hybrid DFT (HSE06) predicts that CaPb2MoO6 (C2/m) has a ⟨d_NN⟩ (Mo site, 6-fold coordination) of 1.917 Å.

DFT (r2SCAN) predicts that ZrBiSe (Immm) (fixed ZrSbSe cell) has a mean nearest-neighbour distance of 2.727 Å and a ⟨d_NN⟩ (Bi site, 6-fold coordination) of 2.978 Å.

r²SCAN-L gives CaCdGe (P4/nmm) a density of states N(E) averaged over approximately E_F ± 0.2 eV of 0.179 states/eV per atom.

SevenNet-l3i5 (machine-learned potential) predicts that K2SnHfTe3Se (Pm) has an E_form of -0.89 eV per atom.

hybrid DFT (HSE06) predicts that Cr4Ru (I4/m) has a volume per atom of 11.6 Å³/atom.

PET-OMat-S (machine-learned potential) predicts that Ga2Al5P4As3 (R3m) has a volume per atom of 22.0 Å³/atom.

r²SCAN+rVV10 gives MnCoNi2Te8 (C2/m) (remark: not the ground state) an E_form of -0.25 eV per atom.

PET-MAD-S 1.6 (machine-learned potential) predicts that MgHg2Zn2S5 (R3m) has an elastic modulus C44 of 17.12 GPa, a Hill-averaged Poisson ratio of 0.358, a longitudinal wave speed c_L in a polycrystal of 4.097 km/s, a polycrystalline transverse sound velocity of 1.924 km/s and a Debye temperature from elastic constants of 227.7 K.